DFT results

* BaSr₃Mg₂S₄Br₄ (Amm2, orthorhombic): HSE06 (remark: doubtful: the cell and its end members may not have kept one structure) energy relative to the composition-weighted average of Ba₂MgS₂Br₂ and Sr₂MgS₂Br₂ in their I4/mmm forms 1.948 meV atom⁻¹